First-principles data

Freon 12 (CCl2F2) (Fdd2, no. 43), (151) surface
functional: r2SCAN+rVV10
surface formation energy: 0.1 J/m2